Simulation summary

Q: What does WC give for Ta7Nb5Cr4 [P-43m] (remark: doubtful: it includes the strain energy of another functional's geometry)?
A: The energy of mixing from Nb3Cr and Ta3Cr in the Fm-3m structure is -18.24 meV/atom.